PET-OMAD-S (machine-learned potential) run on Ba2AsCl [R-3m, #166] finished: formation energy from the elements = -1.7 eV/atom
DFT (LDA) run on NbCu3 [I4/mmm, #139] finished: formation energy from the elements = 0.1 eV/atom
DFT-HSE06 run on Mg5Y3 [I4/mmm, #139] (remark: doubtful: it includes the strain energy of another functional's geometry) finished: formation energy from the elements = -0.1 eV/atom
DFT-r2SCAN run on ZrCuIn [P6_3mc, #186] finished: formation energy from the elements = -0.3 eV/atom
PET-OMat-S (machine-learned potential) run on Ru3RhAl4 [Cmmm, #65] finished: formation energy from the elements = -0.8 eV/atom
BLYP run on BaLa2O2 [I4/mmm, #139] (remark: doubtful: it relaxed to a cell whose proportions differ from the given one's by over 8%) finished: formation energy from the elements = -2.3 eV/atom
DFT-HSE06 run on Y2CoNiSe6 [R-3, #148] finished: formation energy from the elements = -1.0 eV/atom
r2SCAN+SOC run on potassium sodium hexafluorosilicate [P312, #149] finished: formation energy from the elements = -3.4 eV/atom
DFT-HSE06 run on V2CGe [R3m, #160] (remark: doubtful: it includes the strain energy of another functional's geometry) finished: formation energy from the elements = -0.6 eV/atom
rSCAN run on K3LuBr6 [R3, #146] (remark: doubtful: it includes the strain energy of another functional's geometry) finished: formation energy from the elements = -2.1 eV/atom
RPA@r2SCAN run on WSnS2Se2 [R3m, #160] finished: formation energy from the elements = -0.4 eV/atom
DFT-r2SCAN run on ZrAuGa2 [P4/mmm, #123] finished: formation energy from the elements = -0.6 eV/atom
DFT-r2SCAN run on CsPN2 [Fd-3m] finished: formation energy from the elements = -0.5 eV/atom
DFT-r2SCAN run on Li6TePo2 [Immm, #71] finished: formation energy from the elements = -1.1 eV/atom
r2SCAN+rVV10 run on HfZr2WN4 [Pmm2] (remark: doubtful: it includes the strain energy of another functional's geometry) finished: formation energy from the elements = -1.5 eV/atom
DFT-r2SCAN run on AuCaBi [F-43m] finished: formation energy from the elements = -0.8 eV/atom